formula & space group & system & functional & remark & result \\
\hline
diamond cubic Si & - & carbon interstitial paired with a fluorine interstitial, total spin moment of 1 μB in the 0 charge state and 0 μB in the -1 charge state & HISS & such values missed their lab check & emission width at 0 K (electron capture at charge 0) 0.17 eV; emission width at 0 K (hole capture at charge -1) 0.17 eV \\
cubic diamond (C) & - & substitutional palladium, total spin moment of 1 μB in the +1 charge state and 2 μB in the 0 charge state & HISS & the spin is unsure; such values missed their lab check & emission width at 0 K (electron capture at charge +1) 0.20 eV; emission width at 0 K (hole capture at charge 0) 0.24 eV \\
MgO & Fm-3m, cubic & iron substituting for magnesium, total spin moment of 4 μB in the 0 charge state and 3 μB in the -1 charge state & DD-r²SCAN & such values missed their lab check & emission width at 0 K (hole capture at charge -1) 0.75 eV \\
3C-SiC & F-43m & interstitial N, net spin 1 μB at charge +2 and 0 μB at charge +1 & r²SCAN & the spin is unsure; a lower electronic state was found; such values missed their lab check & emission width at 0 K (electron capture at charge +2) 0.42 eV \\
m-HfO2 & - & lutetium substituting for hafnium paired with an oxygen vacancy, at the O site with 3 Hf neighbors (average distance 2.08 Å), spin moment 0 μB in the -1 charge state and 1 μB in the -2 charge state & HISS & the pair isn't bound at some charges; the host also self-traps holes; such values missed their lab check & emission width at 0 K (hole capture at charge -2) 0.50 eV \\
HfZrO4 & Pc, monoclinic & scandium substituting for hafnium paired with an oxygen vacancy, O site, 2 Hf + 1 Zr neighbours at a mean 2.11 Å, net moment 1 μB at charge 0 and 0 μB at charge -1, metastable form at charge -1 & DD-r²SCAN & such values missed their lab check & emission width at 0 K (electron capture at charge 0) 0.46 eV \\
hexagonal La2O3 & - & vanadium substituting for lanthanum, total spin moment of 2 μB in the 0 charge state and 3 μB in the -1 charge state & HSE06 & one vibration describes it poorly; the host also self-traps holes; such values missed their lab check & emission width at 0 K (hole capture at charge -1) 0.41 eV \\
β-Ga2O3 & - & arsenic substituting for gallium, Ga site type: 6 × O at mean 2.00 Å, spin polarization 1 μB at q = +1 and 0 μB at q = 0, metastable minimum used for q = +1 & HISS & one charge is never the lowest (negative U); the host also self-traps holes; such values missed their lab check & emission width at 0 K (hole capture at charge 0) 0.54 eV \\
cassiterite (SnO2) & - & sulfur substituting for oxygen, total spin moment of 1 μB in the +1 charge state and 0 μB in the 0 charge state & HISS & one charge is never the lowest (negative U); such values missed their lab check & emission width at 0 K (electron capture at charge +1) 0.46 eV; emission width at 0 K (hole capture at charge 0) 0.45 eV \\